r²SCAN run on Co2HfAl (#225) finished: volume = 13.7 Å^3/atom